Computed values

PBE predicts that ordered Al₀.₈₇₅In₀.₁₂₅P₀.₇₅As₀.₂₅ in C2 has a B_0 of 76 GPa.
PBE gives Cu substituting for Mg in Mg2CdZnO4 in P4/mmm (1 in 8) (remark: doubtful: the moment doesn't fit the electron count, so bands are partly filled on this k-mesh) a net μ_spin per cell of 0.792 μ_B and a largest local spin magnetic moment μ_spin of 0.460 μ_B.
r2SCAN predicts that ordered Mg₀.₂₅Cd₀.₂₅Zn₀.₅O in Pm has an a of 5.349 angstrom, a b-axis lattice constant of 3.315 angstrom and a unit-cell edge length c of 5.821 angstrom.
PBEsol predicts that PbCdSe₂ (100) in Pmn2₁ (d_slab = 8.1 Å) has an IP of 5.2 eV.
LDA predicts that Cl substituting for Te (site 2 of 3) in Hf3SSe2Te3 in P3m1 (8.33% Cl) has a mean density of states in a window of roughly ±0.4 eV centred on E_F of 0.273 states/eV per atom.
PET-OMat-S+D3(BJ) (machine-learned potential) gives ScInGa₂Al₄P₈ in Pm a polycrystalline shear wave velocity of 3.245 km s⁻¹ and a Debye temperature Θ_D from the average sound velocity of 389.2 K.
WC gives the (001) surface of CsBaI3 in Pnma (10.1 Å film) an EA of 1.3 eV.
MACE-MPA-0 (machine-learned potential) gives LiCuSn₂ (112̄0) in P3̄m1 (d_slab = 8.5 Å) a surface energy γ of 0.6 J m-2.
r²SCAN+rVV10 gives CoAs (010) in Pnma (d_slab = 3.5 Å) a net magnetic moment μ of 0.1 Bohr magnetons per atom.
PBE predicts that 4H-Cu (0001) in P6₃/mmc (d_slab = 10.5 Å) has a surface energy γ of 1.3 J m-2. As measured, Cu (Fm-3m) has a mean surface energy of 1.7 J/m² (solid-vapor).
r2SCAN predicts that the (11-20) surface of In3P2As in P3m1 (4.2 Å film) has a surface energy γ of 0.5 J m-2.
vdW-DF gives Ta₂WCN₂ (010) in Amm2 (d_slab = 5.8 Å) (remark: doubtful: it includes the strain energy of another functional's geometry) a surface energy γ of 3.3 J m-2.
r2SCAN gives Si₂CGe in P3m1 (remark: doubtful) a mean density of states in a window of roughly ±0.4 eV centred on E_F of 0.126 states/eV per atom.
PBEsol predicts that Ni (001) (d_slab = 6.9 Å) has a net magnetic moment μ of 0.7 Bohr magnetons per atom.
LDA predicts that C40 NbSi₂ (0001) in P6₂22 (d_slab = 6.6 Å) has a mean density of states in a window of roughly ±0.2 eV centred on E_F of 0.899 states/eV per atom.
rev-vdW-DF2 predicts that HPbOCl in C2/m has an average layer spacing d_avg of 6.450 angstrom.